DFT results

Q: What does LAK on r2SCAN geometries give for an O atom (bonded to 1 In, 1 Ga and 1 Zn at 1.86 to 2.13 Å) in underdense amorphous InGaZnO4 of density 5.24 g/cm³ (pristine, quenched model 8) (remark: such values missed their lab check; a learned potential made the glass)?
A: The quadrupole coupling C_Q of ¹⁷O is 2.95 MHz.

Task: estimate the r2SCAN+rVV10 result for the band of the Si-O stretch of OH bonded to Hf and Si (mixed with the motion of the slab's own bonds; one mode per cell) at the reacting site before the step O-H* + (O)2HfCl2* → (O)3HfCl* + HCl (earlier: HfCl4 binds at O-H and loses Cl as HCl, then the grafted group loses Cl as HCl to another O-H) on amorphous SiO2 with 4.1 OH per nm² (1.5 nm² cell) (remark: such values missed their lab check in r2SCAN+rVV10; one small patch, and a learned potential made the glass).
Answer: harmonic wavenumber 811 cm-1